Simulation summary

We ran LAK on r2SCAN geometries on heavily tin-doped AlN (P63mc, 6.25% of the aluminum replaced, 3.0×10²¹ dopant atoms/cm³) (neutral dopants arranged periodically, fixed undoped r2SCAN cell, without spin-orbit interaction) (remark: not checked against measurements) and found that its mean energy of the minority-spin Sn p level in the conduction band (above the valence band edge) is 6.27 eV, its bottom of the minority-spin Sn p level in the conduction band (above the valence band edge) is 5.79 eV, its top of the minority-spin Sn p level in the conduction band (above the valence band edge) is 6.91 eV, its filling of the minority-spin Sn p level in the conduction band is 0.0 % and its share on Sn of the minority-spin Sn p level in the conduction band is 28 %.